Computed values

[r²SCAN] orthorhombic Sc2NiP in Amm2, #38: E_form = -1.09 eV per atom
[r²SCAN] L12 MnNi3 in Pm-3m, (111) surface: surface formation energy = 2.19 J/m²
[r2SCAN+U] Gd3CuO6 in Amm2: lowest zone-center optical phonon frequency = 63 cm⁻¹
[r²SCAN] tetragonal Fe4GaAl3 in P4/mmm, #123: shear modulus of elasticity = 83 GPa, modulus of elasticity in tension = 208 GPa
[r²SCAN] cubic Sr2AlNbO6 in Fm-3m, #225, spin polarisation off: E_form = -3.29 eV per atom
[r²SCAN] Zn4MnSe4S in Imm2: E_form = -0.89 eV per atom
[r²SCAN] (10-14)-oriented rhombohedral BaSrO2 surface in R-3m, #166: surface formation energy = 0.47 J/m²
[HSE] orthorhombic KLi2P in Pmmn, #59, temperature: 300: κ_L along the highest-κ_L direction (BTE, HSE06, 300 K) = 4.64 W/(m K), average lattice thermal conductivity without isotope scattering at 300 K from the Boltzmann transport equation using HSE06 = 2.97 W/(m K), fractional four-phonon scattering rate Γ_4/Γ_tot of heat-carrying phonons at 300 K from the HSE06 Boltzmann transport equation (BTE) = 13.0 %, HSE06 BTE mean free path Λ_50 at 50% thermal conductivity accumulation at 300 K = 7.4 nm, a-axis lattice thermal conductivity at 300 K (BTE, HSE06) = 4.64 W/(m K), κ_lat along the b axis at 300 K from the phonon Boltzmann equation in HSE06 = 2.51 W/(m K)